Computed values

1. Si0.5Ge0.5(100)-(2×1), with one H on each dimer atom, reaction Ge-H* + GeCl4 → Ge-GeCl3* + HCl, 1.22 nm² cell: optB88-vdW//r²SCAN+rVV10 (remark: not checked against measurements; one random arrangement of the alloy) reaction energy (from the separated reactants to the separated products) -0.62 eV
2. amorphous MoO3 with 4.1 × 10¹⁴ OH/cm² (model of Mo native oxide), reaction Hf(NMe2)4 → Hf(NMe2)3* + NMe2* (Hf(NMe2)4 = tetrakis(dimethylamido)hafnium) at a full inhibitor layer of pyridine (bound by pyridine → C5H4N* + H*; 2.0 per nm²), 1.46 nm² supercell, gas pressure 10 Pa: transition-state theory on HSE06-D3(BJ)//r²SCAN+rVV10 (remark: not checked against measurements; a surface atom is drawn up, over an unknown barrier; from a constrained structure, not a true saddle; its electronic state is in doubt; one patch of a glass that a learned potential made; with estimated vibrations) log10 of the rate constant of the reaction from the adsorbed state in s⁻¹ (250 °C) 0.6
3. Cu (111), bare, reaction [C4H7O2]* + Ru(tmm)(CO)3 → [C4H7O2]Ru(tmm)(CO)2* + CO (Ru(tmm)(CO)3 = tricarbonyl(trimethylenemethane)ruthenium) at a full inhibitor layer of butanoic acid (bound by nPrCOOH → C4H7O2* + ½ H2; 6.1 per nm²), less one molecule per cell,, 1.48 nm² supercell, gas pressure 10 Pa: transition-state theory on r²SCAN+rVV10 (remark: not checked against measurements; an unconfirmed saddle; with estimated vibrations) Arrhenius activation energy of the reaction from the adsorbed state (250 °C) 2.35 eV, log10 of the prefactor of the reaction from the adsorbed state in s⁻¹ (250 °C) 12.6, log10 of the rate constant of the reaction from the adsorbed state in s⁻¹ (250 °C) -10.1, log10 of the reverse rate constant in s⁻¹ (250 °C) 6.6, log10 of the reaction probability per collision (250 °C) -24.0
4. OH-terminated amorphous SiO2 (4.1 OH nm⁻²), H2O adsorbed on a full inhibitor layer of CF3COOH (bound by CF3COOH + OH* → C2O2F3* + H2O; 3.4 per nm²), 1.45 nm² supercell: rev-vdW-DF2//r²SCAN+rVV10 (remark: r2SCAN+rVV10 missed its lab check on layers' densities and losses; one patch of a glass that a learned potential made; the slab has a lower form) molecular adsorption energy (negative if bound) -0.56 eV
5. pristine TiN(100), reaction Ru(tmm)(CO)3 → Ru(tmm)(CO)2* + CO* (Ru(tmm)(CO)3 = tricarbonyl(trimethylenemethane)ruthenium) at a full inhibitor layer of 1,2-ethanedithiol (bound by ethanedithiol → C2H5S2* + ½ H2; 3.4 per nm²), 1.78 nm² supercell: optB88-vdW//r²SCAN+rVV10 (remark: not checked against measurements; an unconfirmed saddle; the reference layer relaxed to a lower form) transition-state energy (relative to the separated reactants) 1.12 eV, shift of the transition-state energy by the inhibitor (inhibited less uninhibited surface, each at its best site) 1.70 eV
6. clean amorphous Al2O3, reaction Ru(tmm)(CO)3 → RuC7H6O3* (in which its C bonds to the surface's O; Ru(tmm)(CO)3 = tricarbonyl(trimethylenemethane)ruthenium), 1.11 nm² supercell: r²SCAN+rVV10 (remark: this method missed its lab check on barriers; one patch of a glass that a learned potential made) transition-state energy (relative to the separated reactants) -0.67 eV
7. Co (0001), bare, reaction MoCl5 → MoCl4* + Cl* at a full inhibitor layer of butanal (bound by butanal → C4H7O* + ½ H2; 6.1 per nm²), 1.47 nm² supercell: r²SCAN+rVV10 (remark: not checked against measurements; a product has no bond to the surface, and might desorb; the inhibitors move aside, over an unknown barrier) reaction energy (from the separated reactants to the adsorbed products) -0.84 eV
8. bare Ru(0001), bis(acetylacetonato)dicarbonylruthenium adsorbed on a full inhibitor layer of bis(dimethylamino)dimethylsilane (bound by SiMe2(NMe2)2 → SiC6H17N2* + ½ H2; 1.9 per nm²), less one molecule per cell,, 1.57 nm² cell: optB88-vdW//r²SCAN+rVV10 (remark: not checked against measurements) molecular adsorption energy (negative if bound) -2.31 eV
9. surface-hydroxylated (-111)-oriented monoclinic HfO2 carrying 2.3 terminally bound and 2.3 bridged OH per nm², reaction MoF6 → MoF5* + F*, 1.31 nm² supercell, gas pressure 10 Pa: transition-state theory on rev-vdW-DF2//r²SCAN+rVV10 (remark: this method missed its lab check on sticking probabilities; a higher saddle may lie on the way; an unconfirmed saddle; from a constrained structure, not a true saddle; includes a rearrangement of the surface; other bonds change too; the adsorbed and transition states count from slightly different forms of the surface; the adsorbed molecule has a nearly broken bond; the product can fall back, so it assumes a further step that takes 1 s) log10 of the net rate per site in s⁻¹, ignoring competing reactions (150 °C) 0.0, log10 of the net rate per site in s⁻¹, ignoring competing reactions (250 °C) 0.5, log10 of the net rate per site in s⁻¹, ignoring competing reactions (350 °C) 0.7, log10 of the net rate per site in s⁻¹, ignoring competing reactions (450 °C) -0.3
10. clean distorted cubic-phase TaN(100), reaction Mo(C6H6)2 → C12H11Mo* + H* (by C-H scission, on the surface's metal atoms), 1.54 nm² supercell: optB88-vdW//r²SCAN+rVV10 (remark: r2SCAN+rVV10 missed its lab check on barriers; a structure isn't fully relaxed; its electronic state is in doubt; the ideal slab's distortion is peculiar to this cell; the saddle may be that of another motion) transition-state energy (relative to the separated reactants) 0.56 eV
11. β-phase Si3N4(0001) covered by 6.0 OH and 6.0 NH per nm², reaction O-H* + Mo(PhEt)2 → O-Mo(PhEt)(PhEt·H)* (Mo(PhEt)2 = bis(ethylbenzene)molybdenum), 1.50 nm² supercell: optB88-vdW//r²SCAN+rVV10 (remark: r2SCAN+rVV10 missed its lab check on barriers; a lower path may exist; the slab has a lower form) activation barrier (from the adsorbed state) 1.40 eV, transition-state energy (relative to the separated reactants) 0.30 eV
12. amorphous WO3 with 4.1 OH/nm² (model of the native oxide on W), reaction O-H* + MoCl5 → O-MoCl4* + HCl at a full inhibitor layer of trimethoxy(propyl)silane (bound by Si(nPr)(OMe)3 + H* → SiC5H13O2* + CH4O; 2.0 per nm²), less one molecule per cell,, 1.46 nm² supercell: rev-vdW-DF2//r²SCAN+rVV10 (remark: not checked against measurements; one patch of a glass that a learned potential made) reaction energy (from the separated reactants to the separated products) -0.15 eV